Formula & Symmetry & Method & Result \\
\hline
tetragonal Rh$_4$Ni$_5$V$_4$ & I4/m & r2SCAN & absorption of a small sphere in water (400 to 700 nm) 7.2 μm²/μm³; absorption of a small sphere in water (700 to 1350 nm) 2.6 μm²/μm³ \\
orthorhombic ordered Ba$_{0.5}$Sr$_{1.5}$Si & Pmc2$_1$ & HSE06 & calculated least direct gap 0.54 eV; calculated band gap with spin-orbit coupling 0.54 eV \\